rVV10 predicts that substitutional Tl on the Sn site (Tl_Sn) in alpha-stannous oxide (#129) (12.5% Tl-doped) has an average DOS within approximately ±0.4 eV of the Fermi level of 0.135 states/eV per atom.
r2SCAN predicts that intermetallic La8Ir5Ni (#82) has an average DOS within approximately ±0.4 eV of the Fermi level of 0.529 states/eV per atom.
PBEsol predicts that BaMgCuSe3 (barium magnesium copper selenide) (#63) has an average DOS within approximately ±0.4 eV of the Fermi level of 0.606 states/eV per atom.
r2SCAN gives the (010) surface of Sc4HfN5 (Immm) (8.9 Å film) (remark: doubtful) a vacuum work function of 2.25 eV.
HSE06 gives a neutral Zr-on-Ta antisite (Zr_Ta) in intermetallic Zr2TaRh (#123) (cell size N_atoms = 32) an average DOS within approximately ±0.4 eV of the Fermi level of 0.684 states/eV per atom.
r2SCAN-L gives a neutral Ga vacancy defect (Vac_Ga) (site 1 of 3) in Ga6PAs5 (#115) (24-atom supercell, referenced to the pure elements) (remark: doubtful: it includes the strain energy of another functional's geometry) an E_f of 3.44 eV.
HISS+SOC predicts that an ultrathin sheet of Li2TeCl6 (#162) (2L) has a calculated minimum direct energy gap of 3.741 eV.
HSE06 gives a (10-10)-oriented surface of InGa3Al2N6 (indium gallium aluminum nitride) (#157) (14.5 Å thin film) a calculated minimum direct energy gap of 3.154 eV.